{"formula": "COOH* → CO* + OH* on Si-terminated C54-TiSi2(111)", "xc": "optB88-vdW//rev-vdW-DF2", "remark": "the same calculation in rev-vdW-DF2 missed its lab check", "activation barrier from the adsorbed reactant [eV]": 0.60}
{"formula": "the reaction CH3NCH* → CH3NC* + H* on Al-terminated γ-TiAl(110)", "xc": "RPBE//rev-vdW-DF2", "activation barrier from the adsorbed reactant [eV]": 0.25}